DFT results

- Co3Si (Cmmm, No. 65): DFT (r2SCAN) formation energy from the elements -0.22 eV per atom
- HfCsTe2(11-23) surface (R-3m, No. 166): r2SCAN+rVV10 workfunction 2.05 eV
- AgCu2NbTe4 (P-42m): r2SCAN+rVV10 bulk modulus 33 GPa
- Sn2Sc6B (Fm-3m, No. 225), face: (1 0 0): DFT (r2SCAN) mean specific surface energy of the Wulff polyhedron 1.10 J/m², degree of flatness of the equilibrium particle shape 1, elongation of the equilibrium morphology 1, Wulff shape sphericity Ψ 0.91, formation energy of a 5 nm nanoparticle -0.400 eV per atom, relative area of the {100} form in the equilibrium morphology 17 %
- ZnMg3Se4 (I-42m, No. 121): r2SCAN+rVV10 smallest principal effective mass of holes 1.12 m0, hole effective mass in the heaviest direction 1.12 m0, energy separation between the VBM and the opposite-spin valence band edge 0.00 eV, splitting between the top two valence bands at the VBM 0.00 eV
- PtSbI (P21/m, No. 11): hybrid DFT (HSE06) calculated electronic band gap 0.13 eV
- MgHg3S4 (P-43m): r2SCAN+rVV10 E_b (hydrogenic donor) 5.5 meV, orbit radius of a donor electron in the hydrogenic model 78.6 Å, effective static dielectric constant seen by a point charge 16.7
- MgCu2SiTe4 (Pc, No. 7): r2SCAN+rVV10 ρ 5.22 g/cc, energy relative to competing phases 37 meV atom⁻¹, atomisation energy per atom 3.42 eV per atom
- CrVO4-type InPO4 (Cmcm), carriers: electrons: HSE06 with spin-orbit coupling where it matters, at 300 K electron density-of-states effective mass (HSE06) 0.39 m0
- ZrBeI6(131) surface (Cm, No. 8): DFT (r2SCAN) surface energy γ 0.08 J/m²
- Pa3SmNd2O12 (P-3m1, No. 164): DFT (r2SCAN) volume per atom 13.7 Å^3/atom
- Ti26Ta3Nb3N32 (R32): DFT (r2SCAN) ρ 6.71 g/cc, energy relative to competing phases 43 meV atom⁻¹, atomisation energy per atom 6.76 eV per atom, electronic DOS g(E_F) 0.42 per eV per atom